formula & system & theory & remark & simultaneous adsorption energy of both reactant molecules (below zero when bound) [eV] \\
\hline
amorphous SiO2 with 4.1 Si-CH3 per nm² & etch step (*O)2Si(CH3)2 + HF(g) + H2O(g) → (*O)2SiF(CH3) + CH4(g) + H2O(g) (HF replacing CH3, with H2O as the proton's relay), at the Si that starts bonded to O at 1.64, O at 1.65, C at 1.84 and C at 1.85 Å, whose 1.85 Å bond breaks, 1.45 nm² cell & HSE06-D3(BJ)//r²SCAN+rVV10 & not checked against measurements; one patch of a glass that a learned potential made; one site of one small amorphous model & -1.06 \\